Simulation summary

a free-standing (100) film of 8 cation layers cut from tetragonal (P42/nmc) ZrO2, indexed on a 3.6 × 3.6 × 5.2 Å cell, with 3 H2O taken up on each face per 37 Å² cell / LDA on r2SCAN+rVV10 geometries (remark: the same calculation in r2SCAN+rVV10 missed its lab check; rough, as the bare film leaves this phase) / energy change from the bare film (per H2O taken up, negative if favorable) -1.498 eV
substrate-free Hf$_{0.5}$Zr$_{0.5}$O$_2$ film with a thickness of 3 cation layers, cut parallel to the (111) plane of the polar Pca21 crystal, polar axis c, Hf and Zr in alternate planes, with 4 H2O taken up on each face per 45 Å² cell / PBEsol on r2SCAN+rVV10 geometries (remark: the same calculation in r2SCAN+rVV10 missed its lab check; includes the effect of the field from its faces' net charge) / energy change from the bare film (per H2O taken up, negative if favorable) -1.151 eV